Computed values

At the rev-vdW-DF2 level, substitutional Al on one Si site 4.4 Å below the Si-terminated C54-TiSi2(111) surface (lattice parameters a < b < c) (remark: the clean surface is partly reconstructed) shows a perpendicular height of aluminum measured from the outermost atoms of the clean surface of -4.37 Å, a shift of Al from its lattice site of 0.02 Å, a nearest Al–Si separation of 2.48 Å, a nearest Al–Ti separation of 2.60 Å, a Bader charge on Al of 0.85 e and a maximum atomic displacement d_max in the host of 0.08 Å.
According to HISS, a V_O defect in the vicinity of the polar-face 4H-SiC/nitrided SiO2 interface (depth 4.3 Å in a-SiO2 from interface 2, C-face 4H-SiC(000-1)/nitrided SiO2, site bound to 2 Si) (remark: one site in one model; one charge is only metastable; the same calculation in HSE06 missed its lab check) has a (+1/0) charge transition level above the VBM of 4H-SiC of -0.32 eV.
According to HSE06 on r2SCAN geometries, an O atom (bonded to 2 Ga and 1 Zn; 3.35 Å from the defect) at an O vacancy (charge +2; the missing O was bonded to 1 Ga and 2 Zn; nearest metals Zn at 2.4 Å, Zn at 2.6 Å, Ga at 2.8 Å, Ga at 3.4 Å and Ga at 3.4 Å) in In-Ga-Zn oxide (amorphous, 1:3:2 metal atomic ratio) (remark: such values missed their lab check; a learned potential made the glass) has an oxygen-17 quadrupolar coupling C_Q of 4.98 MHz.
According to r2SCAN+rVV10, HCN adsorbed on bare Cu(111) (coverage 1.14 per nm², intact) has a slab deformation energy of 0.17 eV, an adsorbate deformation energy of 1.38 eV, an adsorbate-surface interaction energy E_int at the adsorbed geometry of -2.21 eV, a dispersion component of the adsorption energy from the nonlocal correlation functional of -0.23 eV, a change in vibrational zero-point energy (ZPE) due to adsorption of 0.03 eV and a largest harmonic wavenumber of the adsorbed species of 3020 cm^-1.
According to RPBE on rescaled r2SCAN geometries, Ru2Si (space group Pnma) (remark: not checked against measurements) has a bulk Sharvin conductance per unit area in the [010] direction at 300 K of 0.739 ×10¹⁵ S/m².
At the transition-state theory on r2SCAN+rVV10 level, the reaction C3H9Si* + H2 → C3H10Si + H* at a full inhibitor layer of (dimethylamino)trimethylsilane (bound by SiMe3(NMe2) + H* → SiC3H9* + C2H7N; 2.8 per nm²) on amorphous SiO2 with 4.1 OH per nm² (1.45 nm² cell, gas at 10 Pa) (remark: this method missed its lab check on layers' densities and losses; one patch of a glass that a learned potential made; the loss may only thin the layer; the slab has a lower form) shows a log10 of net reaction events per site per second at 150 °C, disregarding competing reactions of -26.8, a log10 of net reaction events per site per second at 250 °C, disregarding competing reactions of -21.1, a log10 of net reaction events per site per second at 350 °C, disregarding competing reactions of -17.3 and a log10 of net reaction events per site per second at 450 °C, disregarding competing reactions of -14.5.
According to DFT-PBEsol, the band of the umbrella of CH3 bonded to N (3 modes per cell) at the reacting site after the step Si-H* + Hf(NEtMe)4 → Si-Hf(NEtMe)3* + HNEtMe on Si(100)-(2×1), with one H on each dimer atom (1.2 nm² cell) (remark: not checked against measurements; the product may have lower forms) has an out-of-plane IR intensity per cell of 3.7 km/mol.
According to RPBE//rev-vdW-DF2, the (111) surface of CuAl2 (space group I4/mcm) (outer planes as cut: Al2/Al/Cu2/Al at depths of 0.0/0.6/0.8/1.0 Å, axes: 6.0 × 6.0 × 4.9 Å) (remark: not checked against measurements) has an E_vac − E_F of 4.16 eV.
At the hybrid DFT (HSE06) level, Fe on Al's site in alpha-Al2O3 (space group R-3c) (charge -2, spin 3/2, about C3 symmetry, nucleus: Al with 6 O at 1.80 to 2.09 Å, 2.76 Å from the atom with the most spin, mean of 3 alike) shows a ²⁷Al C_Q of -3.22 MHz, an EFG asymmetry parameter η of 0.82, a N↑ − N↓ in the atom's Voronoi cell of -0.001 electrons and a net p-electron spin within the atom's projector augmented-wave sphere of -0.001 electrons.
At the RPBE level, CoPtO2 (space group R-3m) shows a lattice parameter a (hexagonal setting) of 2.881 Å and a c (hexagonal axes) of 18.009 Å.
According to r2SCAN-D4//ωB97X-D3(BJ), the gas-phase dissociation MoO2Cl2(py) → MoO2Cl2 + pyridine (py: pyridine) (remark: not checked against measurements) has a bond dissociation energy (BDE) at 0 K of 0.79 eV.
At the r2SCAN-D4//ωB97X-D3(BJ) level, the gas-phase ion-pair formation e⁻ + P(vinyl)2 → P(vinyl)⁻ (rearranged) + C2H3⁺ + e⁻ (remark: not checked against measurements) shows a thermodynamic threshold (T = 0 K) of 11.05 eV.
At the PBEsol + Boltzmann transport level, D8m pentatungsten trisilicide (remark: the same calculation in r2SCAN missed its lab check; the mean free path is too short for Boltzmann transport to be reliable) shows a ρ_a(373 K), phonon-limited of 59.6 μΩ-cm, a ρ_c(373 K), phonon-limited of 72.7 μΩ-cm and a direction-averaged phonon-limited resistivity at 373 K of 63.4 μΩ-cm.
At the r2SCAN+rVV10 level, an SnS-type monolayer of SnS (at +4% strain along the zigzag axis with the other axis held, relaxed from a polar start) (remark: not checked against measurements) shows an armchair-direction 2D stress (positive in tension) of 0.61 N/m and a zigzag-direction 2D stress (positive in tension) of 1.49 N/m.
According to ωB97M-V/SMD//B3LYP-D4, the Hf(OH)3-OHf(OH)3 + HF2⁻ + NH4⁺ reaction (aqueous, Hf-O cleavage, HfO2 cluster model) (reactants plus 3 explicit H2O, preformed etchant complex conc. 1 M, incoming group attaches to the metal first) (remark: this method missed its lab check; includes the metal's uptake of water; the metal may hold too few waters; forms with a further bridge, which can be much lower, were left out) has a complexation free energy at 25 °C (reactant complex minus separated reactants) of -85.3 kJ mol⁻¹, a Gibbs free energy of the first transition state (Hf-F bond formation) relative to the separated reactants at 25 °C of -68.0 kJ mol⁻¹, a Gibbs energy with respect to the infinitely separated reactants of the intermediate with the bond intact and a new group other than water coordinated to the metal at 25 °C of -168.2 kJ mol⁻¹, a ΔG‡(TS2) with respect to the separated reactants for Hf–O bond scission at 25 °C of -96.0 kJ mol⁻¹ and a ΔG of the product complex vs. separated reactants (25 °C) of -124.9 kJ mol⁻¹.
At the DFT (r2SCAN) level, the midpoint of the 1/6[11-2](111) slip path in a random fcc Ir0.75Rh0.25 alloy (unsegregated) (remark: not checked against measurements) shows a generalized stacking fault energy of 656 mJ/m².